Computed values

formula, symmetry, case, method, remark, result
(100)-oriented tetragonal Cr2 Tl1 surface, #139, 4.5 Å film, GGA-PBEsol, doubtful, theoretical E_gap 0.00 eV
Cr2Cl3Br3, -, sheet, LDA, doubtful, IP 6.23 eV
tetragonal CuSe (cupric selenide), #129, "ultrathin sheet, 3 layers", PBE+D3(BJ), -, DOS within ~0.2 eV of E_F 0.692 states/eV per atom
(11-20)-oriented rhombohedral BiAlO3 surface, -, 5.4 Å film, HSE06@PBE, -, theoretical E_gap 3.79 eV
rhombohedral Ga1 In1 Se1 Te1, #160, "ultrathin sheet, 3 layers", PBE+D3(BJ), -, theoretical lowest direct band-gap energy E_dir 0.180 eV
GaAl3P3As, R3m, "neutral P vacancy (next to 1 Al and 3 Ga), 32-atom cell", LDA, -, mean radial shift ⟨Δr⟩ of the defect's first neighbours (negative if inward) -0.141 Å; displacement d_max of the most displaced host atom 0.483 Å
rhombohedral Ge5 N8 Si1, #166, "neutral germanium monovacancy (V_Ge) (4-fold site), 28-atom cell, from the pure elements", GGA-PBE, doubtful: it includes the strain energy of another functional's geometry, formation energy 7.84 eV
(110)-oriented tetragonal C2 Ti1 V1 surface, #123, 16.8 Å film, r²SCAN, -, DOS within ~0.2 eV of E_F 0.361 states/eV per atom